Within r2SCAN+rVV10, the (101) face of SrTeO4 (space group No. 14) is found to have a surface formation energy of 0.8 J m-2.

Y4ZnSe3 (space group I4/mmm) was studied in r2SCAN meta-GGA, where its atomic volume equals 24 Å3/atom.